Be7O6S in R3 by DFT-r2SCAN → D_calc 2.92 g/cm³, formation energy ΔE_cp relative to the most competing phases 166 meV/atom, atomization energy per atom 5.89 eV per atom
MgHf2Co2CuSb3 in P3m1 by DFT-r2SCAN → D_calc 9.16 g/cm³, formation energy ΔE_cp relative to the most competing phases 42 meV/atom, atomization energy per atom 4.47 eV per atom
Ti3Nb2C3N2 in P6_3mc by DFT-r2SCAN → D_calc 6.32 g/cm³, formation energy ΔE_cp relative to the most competing phases 27 meV/atom, atomization energy per atom 7.16 eV per atom, N(E_F) 0.30 per eV per atom
La3Sc(BO3)4 in P-1 by DFT-r2SCAN → D_calc 4.66 g/cm³, atomization energy per atom 7.02 eV per atom
CuFe2P2N5 in Cmc21 by r2SCAN+rVV10 → D_calc 5.09 g/cm³, formation energy ΔE_cp relative to the most competing phases -18 meV/atom, atomization energy per atom 4.84 eV per atom
CrB-type NbB in Cmcm by DFT-r2SCAN → D_calc 7.54 g/cm³, formation energy ΔE_cp relative to the most competing phases -49 meV/atom, atomization energy per atom 7.14 eV per atom, N(E_F) 0.23 per eV per atom; vs measured: density = 7.57 g/cm³ (δ, orthorhombic, theoretical density from lattice)
BaAg2SiTe4 in I-42m by r2SCAN+rVV10 → D_calc 5.88 g/cm³, formation energy ΔE_cp relative to the most competing phases 16 meV/atom, atomization energy per atom 3.54 eV per atom
BaIr2B2 in I4/mmm by DFT-r2SCAN → D_calc 10.16 g/cm³, formation energy ΔE_cp relative to the most competing phases -32 meV/atom, atomization energy per atom 6.34 eV per atom, N(E_F) 0.23 per eV per atom
LiGaAlAsTe2 in Cmc2_1 by r2SCAN+rVV10 → D_calc 4.47 g/cm³, formation energy ΔE_cp relative to the most competing phases 40 meV/atom, atomization energy per atom 3.40 eV per atom
Sr2RuC18H18Br4Cl2 in P-1 by r2SCAN+rVV10 → D_calc 2.79 g/cm³, formation energy ΔE_cp relative to the most competing phases 81 meV/atom, atomization energy per atom 4.88 eV per atom
YRhGe in Pnma by DFT-r2SCAN → D_calc 7.83 g/cm³, formation energy ΔE_cp relative to the most competing phases -31 meV/atom, atomization energy per atom 5.53 eV per atom, N(E_F) 0.40 per eV per atom
RbNaMo2O4 in P2/m by r2SCAN+U → D_calc 5.54 g/cm³, formation energy ΔE_cp relative to the most competing phases 107 meV/atom
brannerite-type MnV2O6 by r2SCAN+U → D_calc 4.14 g/cm³, formation energy ΔE_cp relative to the most competing phases -17 meV/atom
LuMn4CuBe9As10 in Cm by DFT-r2SCAN → D_calc 5.35 g/cm³, formation energy ΔE_cp relative to the most competing phases 44 meV/atom, atomization energy per atom 3.71 eV per atom
GeSiN2 in Pna2_1 by DFT-r2SCAN → D_calc 3.91 g/cm³, formation energy ΔE_cp relative to the most competing phases 256 meV/atom, atomization energy per atom 5.07 eV per atom
MgAl8O12(NO3)2 in P-3 by r2SCAN+rVV10 → D_calc 3.31 g/cm³, formation energy ΔE_cp relative to the most competing phases 147 meV/atom, atomization energy per atom 5.68 eV per atom